Calculated properties

CeNF [R-3m, no. 166], +1.8% shear strain between [1-100] and [0001] | DFT (r2SCAN) | energy relative to the unstrained cell: 1.033 meV/atom | shear stress: 1.273 GPa